{"compound": "Fe2AsPTe2", "space_group": "#2", "method": "LDA", "remark": "doubtful: it includes the strain energy of another functional's geometry", "energy of mixing from FePTe and FeAsTe in the P21/c structure [meV/atom]": 6.832}